Calculated properties

[HSE06] Zr2Br3Cl [Pmn21]: calculated min. direct gap = 1.03 eV, calculated band gap in the presence of spin-orbit coupling = 1.01 eV
[r²SCAN] Zr4Ir7Si6 [Im-3m]: K_0 = 226 GPa
[r²SCAN] V3W13 [Amm2]: interband imaginary permittivity ε″ at 0.5 eV = 26, interband imaginary permittivity ε″ at 0.75 eV = 28, interband imaginary permittivity ε″ at 1 eV = 36, interband imaginary permittivity ε″ at 1.25 eV = 34, interband imaginary permittivity ε″ at 1.5 eV = 31, interband imaginary permittivity ε″ at 2 eV = 23
[r²SCAN] Hf4GaC3 [P63/mmc]: V/N = 14 Å^3/atom